DFT results

Pb2Sn2N3F3 in No. 47 was studied in SevenNet-l3i5 (machine-learned potential), where its min. optical phonon freq. at Γ (imag. as negative) equals -246.1 cm^-1. Within MACE-MPA-0 (machine-learned potential), AuMnSb in No. 129 is found to have a min. optical phonon freq. at Γ (imag. as negative) of 31.78 cm^-1. An atomically thin sheet of GaTe (gallium telluride) (both in-plane lattice constants changed by +3%) was studied in LDA, where its min. optical phonon freq. at Γ (imag. as negative) equals 42.04 cm^-1. Within PBEsol, AlB2-type titanium diboride in No. 191 (sheared by +3.38% between the [0001] and [1-100] axes) is found to have a min. optical phonon freq. at Γ (imag. as negative) of 492.6 cm^-1. Within PET-OMAD-S (machine-learned potential), Ta3VW2N6 in No. 25 is found to have a min. optical phonon freq. at Γ (imag. as negative) of 111.5 cm^-1. An atomically thin sheet of WSeTe (both in-plane lattice constants changed by +3%) was studied in PBE, where its min. optical phonon freq. at Γ (imag. as negative) equals 133.7 cm^-1. wurtzite beryllium sulfide was studied in PBEsol, where its min. optical phonon freq. at Γ (imag. as negative) equals 156.4 cm^-1, its mean electronic dielectric constant ε∞ equals 5.401, its long-wavelength index of refraction (isotropic average) equals 2.324 and its birefringence (ne − no) equals 0.027. Within vdW-DF-cx, Cu2CN2 in I4/mmm (-2.25% biaxial strain in the (100) plane, other dimensions held) is found to have a min. optical phonon freq. at Γ (imag. as negative) of 67.25 cm^-1. hcp thallium (+0.5% biaxial strain parallel to (0001)) was studied in PBEsol (remark: doubtful: the k-mesh, or the interpolation on it, may be too coarse), where its min. optical phonon freq. at Γ (imag. as negative) equals 32.05 cm^-1. SnGe2N4 in No. 74 was studied in PBEsol, where its min. optical phonon freq. at Γ (imag. as negative) equals 103.6 cm^-1. Within PET-OMat-S+D3(BJ) (machine-learned potential), SnPtS2Se2 in No. 6 is found to have a min. optical phonon freq. at Γ (imag. as negative) of 92.67 cm^-1. β-NiMn (+1% biaxial strain parallel to (001)) was studied in PBE, where its min. optical phonon freq. at Γ (imag. as negative) equals 234.5 cm^-1. Within r2SCAN, wurtzite cadmium selenide is found to have a min. optical phonon freq. at Γ (imag. as negative) of 31.89 cm^-1. ordered W0.5Mo0.5 in No. 65 (-1.2% biaxial strain parallel to (001)) was studied in WC, where its min. optical phonon freq. at Γ (imag. as negative) equals 142.8 cm^-1. Within rVV10, Hf3ZrS8 in P-3m1 (on the lattice of Hf3TiS8) is found to have a min. optical phonon freq. at Γ (imag. as negative) of 18.72 cm^-1. A sheet of Mg2PBr was studied in PET-OMAD-S (machine-learned potential), where its min. optical phonon freq. at Γ (imag. as negative) equals 46.97 cm^-1. 4H-silicon carbide (pressure: 9 GPa) was studied in PBEsol, where its min. optical phonon freq. at Γ (imag. as negative) equals 188.0 cm^-1 and its mean electronic dielectric constant ε∞ equals 7.091. Experimentally, SiC (4H, P63mc) at ambient pressure has an electronic permittivity of 6.78 (along c). PbSeO3 (lead selenite) in No. 11 was studied in LDA, where its min. optical phonon freq. at Γ (imag. as negative) equals 51.73 cm^-1. Within PET-OMAD-S (machine-learned potential), TiNb2Mo3N6 in No. 156 is found to have a min. optical phonon freq. at Γ (imag. as negative) of 90.53 cm^-1. titanium dioxide-II (+1.6% [001] uniaxial strain, lateral dimensions fixed) was studied in GFN1-xTB (tight binding), where its min. optical phonon freq. at Γ (imag. as negative) equals 128.8 cm^-1. Within PBE, Ni2VSb in No. 225 is found to have a min. optical phonon freq. at Γ (imag. as negative) of 102.9 cm^-1. Within PET-OMat-S (machine-learned potential), defect chalcopyrite zinc indium telluride is found to have a min. optical phonon freq. at Γ (imag. as negative) of 50.09 cm^-1. Zr3TiN4 in P4/mmm (+0.75% biaxial strain in the (001) plane) was studied in PBE, where its min. optical phonon freq. at Γ (imag. as negative) equals 136.5 cm^-1. Ta3SbS10 in No. 99 was studied in PET-OMat-S (machine-learned potential), where its min. optical phonon freq. at Γ (imag. as negative) equals -92.25 cm^-1. Within PBEsol, BaHF (barium hydride fluoride) in No. 216 (with the lattice vectors of SrHF) is found to have a min. optical phonon freq. at Γ (imag. as negative) of 293.6 cm^-1, a mean electronic dielectric constant ε∞ of 3.251, a long-wavelength index of refraction (isotropic average) of 1.803 and a birefringence (ne − no) of 0.000. Within PBE+D3(BJ), B4N2PAs in No. 44 is found to have a min. optical phonon freq. at Γ (imag. as negative) of -282.3 cm^-1. WMoS4 in P-6m2 (at 4 GPa) was studied in PBE+D3(BJ), where its min. optical phonon freq. at Γ (imag. as negative) equals 44.55 cm^-1, its mean electronic dielectric constant ε∞ equals 13.09 and its long-wavelength index of refraction (isotropic average) equals 3.619. Within rigid-ion Morse (force field), rutile tin dioxide (-3% [001] uniaxial strain) is found to have a min. optical phonon freq. at Γ (imag. as negative) of 169.2 cm^-1. LiNbO2 (lithium niobite) in No. 194 (+3% biaxial strain parallel to (0001)) was studied in PBEsol, where its min. optical phonon freq. at Γ (imag. as negative) equals 65.37 cm^-1. Within PET-MAD-S 1.6 (machine-learned potential), ordered In0.75Al0.25Sb0.25As0.75 in No. 25 is found to have a min. optical phonon freq. at Γ (imag. as negative) of 49.74 cm^-1. La2FeAlO6 in P4/mmm was studied in MACE-MPA-0 (machine-learned potential), where its min. optical phonon freq. at Γ (imag. as negative) equals 47.78 cm^-1. Within PBEsol, AuIn in No. 123 is found to have a min. optical phonon freq. at Γ (imag. as negative) of 61.33 cm^-1.